CsCd₂Br₅ [Cmmm] was studied in HSE06+D3, where its enthalpy of formation equals -1.22 eV atom⁻¹.

Within r2SCAN meta-GGA, Cu₉P [Cmmm] is found to have an enthalpy of formation of 0.01 eV atom⁻¹.

TlFeSe₂ [I4̄2d] was studied in r2SCAN meta-GGA, where its net magnetic moment μ equals 0.00 Bohr magnetons per atom.

Within r2SCAN meta-GGA, TiNb₂Ge₂ [P4/mbm] is found to have a calculated density of 7.66 g/cm3, an E_hull (compound itself excluded from the hull) of 11 meV per atom, a cohesive energy (E_coh) of 5.66 eV atom⁻¹ and a total density of states (TDOS) at E_F of 0.28 per eV per atom.

Within r2SCAN meta-GGA, MnFeO₄ [Cmmm] is found to have a calculated density of 5.40 g/cm3, an E_hull (compound itself excluded from the hull) of 17 meV per atom, a cohesive energy (E_coh) of 4.90 eV atom⁻¹ and a total density of states (TDOS) at E_F of 0.11 per eV per atom.

Within r²SCAN with independent particles and HSE06's gap, where absorption reaches 1 per μm, Cs₃CuAu₂As₂ [C2/m] (gap: HSE06, wavelength: 589, thickness: 500) (remark: by direct transitions alone, 0.08 eV above the indirect gap) is found to have a photon energy at which the absorption coefficient reaches 1 μm⁻¹ of 1.96 eV.

Bi₂O₂S [Pnnm] was studied in r²SCAN+rVV10, where its cell volume per atom equals 17.6 A^3/atom.

Na₄BaBi₂ [R3̄m] was studied in r2SCAN meta-GGA, where its cell volume per atom equals 33.2 A^3/atom.

CuInSi2As4 [I-4] was studied in HSE06 hybrid DFT, where its net magnetic moment μ equals 0.00 Bohr magnetons per atom.

NF₃ [P6₃mc] was studied in rev-vdW-DF2, where its cell volume per atom equals 15.5 A^3/atom.

Within r2SCAN meta-GGA, Be(CN)2 [P-43m] is found to have a calculated density of 1.34 g/cm3, an E_hull (compound itself excluded from the hull) of 342 meV per atom and a cohesive energy (E_coh) of 5.86 eV atom⁻¹.

Within r2SCAN meta-GGA, SbS₂ [C2/m] is found to have a clamped-ion dielectric permittivity ε(∞) of 9.24.

Hf₅SbTe₄ [Amm2] was studied in r²SCAN with spin-orbit coupling, where its r2SCAN average energy separation of spin-split bands at the Fermi level equals 91 meV.

Sc₃WC₄ [I4/mmm] was studied in GGA-PBEsol, where its electrical resistivity due to phonon scattering at room temperature along the least resistive direction equals 17.38 μΩ-cm, its ratio of the largest to the smallest principal resistivity equals 1.19 and its electrical resistivity of a square nanowire 8 nm wide at room temperature equals 30.7 μΩ-cm.

Within HSE06 hybrid DFT, LiHg₂TaF₈ [P1̄] is found to have a theoretical smallest direct band-gap energy E_g,dir of 4.82 eV, a theoretical E_g^SOC of 4.68 eV, a calculated density of 5.42 g/cm3 and an E_hull (compound itself excluded from the hull) of 13 meV per atom.

KBCH6 [R3m] was studied in r2SCAN meta-GGA, where its enthalpy of formation equals -0.34 eV atom⁻¹.

Within linear response in PBEsol, La₂Cu [Pnma] is found to have a λ of 0.95.

LiZrPd₂ [P4/mmm] was studied in r2SCAN meta-GGA, where its width of the energy window where the principal components of Re ε differ in sign equals 0.00 eV, its chroma equals 4, its CIE 1976 lightness (L*) equals 76, its CIE a* equals 2, its colour coordinate b* equals 3 and its lowest plasma energy ħω_p over all polarisations equals 4.30 eV.

TiNF [Imma] was studied in r²SCAN+rVV10, where its enthalpy of formation equals -2.40 eV atom⁻¹.

PdTl₂Po₂ [Pbam] was studied in r²SCAN+rVV10, where its net magnetic moment μ equals 0.00 Bohr magnetons per atom.

Within r2SCAN meta-GGA, TlBiF₆ [R3̄] is found to have a theoretical E_gap of 2.47 eV.

Ba₂GeSe₄ [P2₁/m] was studied in r2SCAN meta-GGA, where its clamped-ion dielectric permittivity ε(∞) equals 5.50.

Within DD-RSH-CAM with spin-orbit coupling, SrLa₄Ti₄O₁₅ [P3c1] is found to have a theoretical DD-RSH-CAM direct–fundamental gap difference E_g,dir − E_g of 0.07 eV.

GaPO4 [I-4] was studied in G0W0@r²SCAN (with r²SCAN's spin-orbit coupling added), where its theoretical G0W0+SOC direct band gap equals 8.96 eV and its theoretical energy difference between the lowest direct and fundamental quasiparticle gaps (G₀W₀ including spin–orbit coupling) equals 0.37 eV.

MgBeCl₄ [I4̄] was studied in r²SCAN+rVV10, where its calculated density equals 2.07 g/cm3, its E_hull (compound itself excluded from the hull) equals 63 meV per atom and its cohesive energy (E_coh) equals 3.73 eV atom⁻¹.

Within r2SCAN meta-GGA, beta-SrCN₂ (remark: without LO-TO splitting) is found to have a maximum zone-center phonon frequency (no LO-TO splitting) of 2041 cm⁻¹.

Within a calculation of effective masses (r²SCAN on HSE06's structure, without spin-orbit coupling), In2(CN2)3 [C2/m] is found to have a mean hole effective mass m_h* of 1.67 m0, an electron DOS mass of 4.08 m0, a minimum directional electron effective mass of 0.37 m0, an electron effective mass in the heaviest direction of 24.42 m0, an energy separation to the next conduction band at the CBM of 1.44 eV and a hole DOS mass of 7.09 m0.

Within an independent-particle absorption spectrum (r²SCAN, shifted to HSE06's gap), Ag₅Au₃S₄ [R3̄m] (gap: HSE06, wavelength: 800, thickness: 500) is found to have a theoretical absorption onset offset E_onset − E_g of 0.26 eV, a refractive index at 800 nm of 3.12 and a 800 nm birefringence of 0.000.

Hf₂WTc₂Os [P4/mmm] was studied in GGA-PBEsol, where its electrical resistivity of a square nanowire 8 nm wide at room temperature equals 24.2 μΩ-cm.

β-InSe [P63/mmc] was studied in r²SCAN+rVV10, where its cell volume per atom equals 29.6 A^3/atom.

Within HSE06 hybrid DFT, ScGaCl₄ [P2/c] is found to have a theoretical smallest direct band-gap energy E_g,dir of 3.85 eV.

Within r²SCAN+rVV10, KMgH2F [P4/mmm] is found to have a net magnetic moment μ of 0.00 Bohr magnetons per atom.